DFT results

At the HSE06 level, HfZrTi2Ta4Ge4 [Amm2] (remark: doubtful: the cell and its end members may not have kept one structure) shows an energy of mixing from HfTiTa2Ge2 and ZrTiTa2Ge2 in the I4mm structure of 0.062 meV/atom.